| compound | case | theory | remark | reaction energy for separately adsorbed reactants and products [eV] |
|---|---|---|---|---|
| the reaction Ni(tmeda)Cl* → NiCl* + tmeda* on Ni/Si-terminated NiSi(010) (axes b < a < c) | tmeda: tetramethylethylenediamine | RPBE//rev-vdW-DF2 | this method puts whole depositions too far uphill; may include a sideways shift of the top layer, which this method favours | 0.23 |
| reaction Sc(N(CH3)2)2* → Sc(N(CH3)2)* + N(CH3)2* on Sc/Si-terminated ScSi(010) (axes c < a < b) | - | rev-vdW-DF2 | this method puts whole depositions too far uphill | 0.96 |
| surface step N2H4* + O* → NH2NH* + OH* on an Ru(0001) slab carrying 5.9 preadsorbed O atoms per nm² | cell cross-section 1.02 nm^2 | optB88-vdW//rev-vdW-DF2 | not checked against measurements | -0.08 |
| the reaction SiH2I2* → SiHI2* + H* on Si-terminated CoSi2(111) precovered with 1.8 PF3 per nm² | 1.12 nm² cell | RPBE//rev-vdW-DF2 | not checked against measurements | -0.75 |